* HfN2Zr (#123): GGA-PBE formation energy -1.7 eV per atom
* HfO8Ti2Zr (#115): GGA-PBEsol formation energy -3.3 eV per atom
* GaN2Sc (#166): PET-MAD-S 1.6 (machine-learned potential) formation energy -1.2 eV per atom
* MoN2W (#51): GGA-PBE formation energy -0.3 eV per atom